| Crystal | Space group | System | Functional | Remark | ΔE_sub [eV] |
|---|---|---|---|---|---|
| gadolinium vanadate | I4₁/amd | Y substituting for Gd, substituted fraction x = 1/6 | N12 | doubtful: it includes the strain energy of another functional's geometry | -0.2 |